With BEEF-vdW, we obtain for HfSnS$_3$Te in P3m1 (remark: doubtful) a mean density of states in a window of roughly ±0.4 eV centred on E$_F$ of 0.327 states/eV per atom. Calculations on La$_6$CoTe$_2$ in P31m with PBEsol yield a mean density of states in a window of roughly ±0.4 eV centred on E$_F$ of 1.023 states/eV per atom. Calculations on a Ru atom occupying a Co lattice site (Ru$_{\mathrm{Co}}$) (site 2 of 4) in Rh$_3$Co$_7$ in P$\bar{6}$m2 (4.76% Ru) with r²SCAN yield a mean density of states in a window of roughly ±0.4 eV centred on E$_F$ of 0.852 states/eV per atom, a spin polarization around the Fermi energy of -48.48 %, a total magnetic moment per cell of 43.94 Bohr magnetons and a maximum spin magnetic moment on a single atom of 2.043 Bohr magnetons. Calculations on a neutral missing Ti atom (v$_{\mathrm{Ti}}$) in TiTaCr$_4$ in F$\bar{4}$3m (24-atom cell) with r²SCAN yield a mean density of states in a window of roughly ±0.4 eV centred on E$_F$ of 0.728 states/eV per atom.